Simulation summary

AlPu<sub>3</sub> (P4mm), +2.4% (001) biaxial strain
functional: PBEsol
net magnetic moment μ: 0.00 μB per atom